Calculated properties

We ran DFT-PBE on Mn incorporated on the Ir sublattice in antifluorite diiridium phosphide (1 in every 16 substituted) and found that its unit-cell parameter a is 5.586 Å, its average distance from the dopant site to its 4 nearest neighbors is 2.468 Å and its relative change in volume per atom is -0.235 %.

When GeSi3O8 (C2/m) is calculated with DFT-PBEsol, the unit-cell parameter a is 8.487 Å, the unit-cell edge length b is 5.474 Å, the lattice constant c is 4.255 Å and the lattice parameter β (conventional cell) is 90.44 deg.

We ran DFT-PBEsol on wurtzite gallium nitride (P6_3mc) and found that its unit-cell parameter a is 3.183 Å and its lattice constant c is 5.185 Å. In the lab, it shows a = 3.189, c = 5.185 Å (wurtzite, 298 K).

When Cu substituting for Co in CaCo2As2 (I4/mmm) (25% Cu) is calculated with DFT-PBEsol, the unit-cell parameter a is 3.996 Å, the lattice constant c is 10.12 Å, the average distance from the dopant site to its 4 nearest neighbors is 2.379 Å and the relative change in volume per atom is 1.964 %.

We ran DFT (r2SCAN) on Sn2Ag (Fm-3m) and found that its unit-cell parameter a is 6.739 Å.

We ran DFT-PBEsol on nitratine (NaNO3) (R-3c) and found that its unit-cell parameter a is 5.118 Å and its lattice constant c is 16.55 Å. Experimentally, it has a = 5.07, c = 16.81 Å (calcite type, single crystal, Laue X-ray diffraction).

We ran DFT (r2SCAN) on GeSi9 (R3m) and found that its unit-cell parameter a is 3.862 Å and its lattice constant c is 47.26 Å.

When P incorporated on the O sublattice (site 2 of 6) in NbTaO5 (P2/m) (1 in every 20 substituted) is calculated with DFT-PBEsol, the unit-cell parameter a is 5.699 Å, the unit-cell edge length b is 3.625 Å, the lattice constant c is 12.10 Å, the average distance from the dopant site to its 2 nearest neighbors is 2.478 Å and the relative change in volume per atom is 2.678 %.

We ran DFT-PBE on HgSb4 (P21/c) and found that its unit-cell parameter a is 6.554 Å, its unit-cell edge length b is 5.520 Å, its lattice constant c is 9.654 Å, its theoretical density is 6.621 g/cc, its mean nearest-neighbour distance is 2.840 Å and its lattice parameter β (conventional cell) is 99.03 deg.

We ran DFT (LDA) on Ni2GeSi (Pmc2_1) and found that its unit-cell parameter a is 3.397 Å, its unit-cell edge length b is 5.587 Å, its lattice constant c is 5.138 Å, its theoretical density is 7.427 g/cc, its mean nearest-neighbour distance is 2.272 Å and its shortest interatomic distance is 2.250 Å.

When C incorporated on the N sublattice in Li4NH (lithium nitride hydride) (C2/c) (1 in every 4 substituted) is calculated with DFT (r2SCAN), the unit-cell parameter a is 7.254 Å, the unit-cell edge length b is 10.01 Å, the lattice constant c is 4.987 Å, the average distance from the dopant site to its 8 nearest neighbors is 2.151 Å and the relative change in volume per atom is 3.482 %.

When a free-standing 2D crystal of BiSrS2F is calculated with DFT-PBEsol, the unit-cell parameter a is 3.993 Å and the geometric thickness (center to center of the outermost atoms) is 10.87 Å.